Simulation summary

* trigonal AuIn$_{2}$Ni$_{2}$ (space group P3m1), (11$\bar{2}$0) facet, 4.3 Å thick film: PBEsol density of states within about 0.2 eV of the Fermi level 0.670 states/eV per atom
* tetragonal CHfNTi (space group P4/mmm), (110) facet, 6.7 Å thick film: PBE density of states within about 0.2 eV of the Fermi level 0.272 states/eV per atom